Calculated properties

Within r²SCAN, Ti-doped polar orthorhombic Hf0.75Zr0.25O2 (Pca2₁) with Ti on 6.25% of cation sites (fully relaxed Hf23Zr7Ti2O64 supercell, one special quasi-random structure) (remark: not checked against measurements) is found to have a Hill bulk modulus of 189 GPa and a Hill shear modulus of 109 GPa.

Within binary-encounter-Bethe (BEB) theory on G0W0 levels//ωB97X-D3(BJ), gaseous SiH2Me (name: dihydrido(methyl)silicon) (remark: not checked against measurements) is found to have a total electron-impact ionization cross section at 10 eV of 0.254 Å², a total electron-impact ionization cross section at 12 eV of 0.557 Å², a total electron-impact ionization cross section at 15 eV of 1.52 Å², a total electron-impact ionization cross section at 20 eV of 3.48 Å², a total electron-impact ionization cross section at 30 eV of 6.02 Å² and a total electron-impact ionization cross section at 50 eV of 7.64 Å².

A nearest-neighbor F_O–H_i pair in theta-Al2O3 (charge +1, spin 1/2, on the O site with 3 Al at a mean 1.83 Å, about C1 symmetry, nucleus: Al with 3 O at 1.73 to 1.77 Å, 1 F at 1.86 Å and 1 H at 1.98 Å, 1.98 Å from the atom with the most spin) was studied in PBEsol on HSE06 geometries (remark: this charge is never the stable one), where its quadrupole coupling eQVzz/h of ²⁷Al equals 13.4 MHz and its net spin on the atom (in its Voronoi cell) equals 0.049 electrons.

AsH3 on the unpassivated, Ti-terminated (111) surface of TiN (1.08 intact molecules per nm²) was studied in vdW-DF2 (remark: the same calculation in r2SCAN+rVV10 missed its lab check; at best metastable, as a reacted form is lower in r2SCAN+rVV10), where its adsorption energy (negative if bound) equals -0.64 eV.

Within PBEsol (partly with r2SCAN force constants) + T-matrix and Boltzmann transport, the N_i defect in zinc-blende BP in No. 216 (charge -1, defect conc. 1E20 cm-3, w/o free-carrier scattering) (remark: the same calculation in r2SCAN missed its lab check on dopants that give free carriers; may not be converged in the phonon mesh; from a small supercell, whose images affect the defect strongly; rough, as an atom is too loosely held to be harmonic) is found to have a lattice thermal conductivity at 300 K (free paths limited by boundaries to 20 nm) of 28.0 W/(m K), a lattice thermal conductivity at 300 K (free paths limited by boundaries to 100 nm) of 68.4 W/(m K) and a lattice thermal conductivity at 300 K (free paths limited by boundaries to 1000 nm) of 144 W/(m K).

An O atom (neighbours Zn at 1.95 Å (which has 2 O), Zn at 1.98 Å (4 O), In at 2.10 Å (4 O), In at 2.39 Å (6 O); 3.16 Å from the defect) at an O vacancy holding one H (charge 0; as H on metal; the missing O was bonded to 1 In and 2 Zn; nearest metals Zn at 1.8 Å, Zn at 1.9 Å, In at 2.7 Å, Zn at 3.2 Å and Zn at 3.7 Å) in amorphous InZnO_x (In/Zn = 1/1) was studied in HSE06 on r2SCAN geometries (remark: a learned potential made the glass; this form is never the stable one in HSE06), where its net s spin on the atom (in its PAW sphere) equals 0.005 electrons and its net p spin on the atom (in its PAW sphere) equals 0.046 electrons.

An ordered monolayer of the carboxylic acid C9H18O2 (R-COOH → RCOO* + ½ H2, R = octyl) on clean (100) facet of ZrN (molecular coverage 3.82 nm⁻², 2 per periodic cell) was studied in BEEF-vdW on rev-vdW-DF2 geometries (remark: this kind of calculation missed its lab check; such changes were mostly too negative), where its change in work function on coating equals 0.24 eV.

Within HISS, hydrogen interstitial defect in amorphous In-Ga-Zn oxide of metal composition In:Ga:Zn = 1:3:2 (168-atom supercell, sample 4, EF at the CBM, referenced to ½H2) (remark: a learned potential made the glass; the activation energy is too high, to judge by measurements) is found to have a lowest formation energy plus long-range migration barrier (charge +1) of 1.04 eV.

Within HSE06 on r2SCAN geometries, the recoil ejection of HfF3 from the surface of fluorinated (001) surface of monoclinic HfO2, 7.6 bridging F per nm², with 0.9 O per nm² subsequently replaced by 2 F each (collective kick of the HfF3 unit (shared ligands in) along the surface normal, outward, 4 Hf–O and 3 F–Hf bonds to the surface, Hf at −2.30 Å relative to the highest atom, 1.06 nm² cell, 0 K) (remark: not checked against measurements) is found to have a frozen-atom removal energy (to take neutral HfF3 far away with every atom frozen) of 15.79 eV.

An In atom (bonded to 6 O; 2.76 Å from the defect) at interstitial H (charge -1; as H on metal; nearest metals Ga at 1.6 Å, In at 2.8 Å, In at 3.1 Å, In at 3.3 Å and Ga at 3.3 Å) in amorphous In-Ga-Zn oxide (In:Ga:Zn = 4:1:1) was studied in r²SCAN (remark: not checked against measurements; a learned potential made the glass; usually not the lowest form at this charge; without the cell's charged background, about 0.2 eV higher per unit of positive charge; with the core hole its sign may differ), where its initial-state In 1s binding-energy shift (relative to its element's mean in the defect-free film) equals -0.09 eV and its initial-state In 1s binding-energy shift (relative to the same atom without the defect) equals 0.09 eV.

an As vacancy near the interface of In0.5Ga0.5As strained in-plane to the InP(001) lattice (within In0.5Ga0.5As, 0.8 Å from interface no. 1) was studied in TASK (remark: one site in one model; shallow levels aren't counted), where its stable charge with the Fermi level at the VBM of In0.5Ga0.5As equals 1 e and its stable charge with the Fermi level at the CBM of In0.5Ga0.5As equals -1 e.

inward diffusion of O at the Ni/Si-terminated NiSi(010) surface (axes b < a < c, 1.7 O atoms/nm², from its most stable site up to 2.15 Å deep to that 2.15 to 4.3 Å deep) was studied in rev-vdW-DF2 + harmonic transition-state theory (remark: not checked against measurements; rough, as the saddle is mainly a motion of other atoms; the saddle leads to a state with a displaced host atom), where its log10 of the rate constant in s⁻¹ (200 °C) equals 5.9, its log10 of the rate constant in s⁻¹ (300 °C) equals 7.1 and its log10 of the rate constant in s⁻¹ (400 °C) equals 8.0.